Calculated properties

| formula | symmetry | method | remark | directionally averaged hole effective mass (harmonic mean) [m₀] |
|---|---|---|---|---|
| C10H7F2N3O | P-1 | rVV10 | doubtful | 2.263 |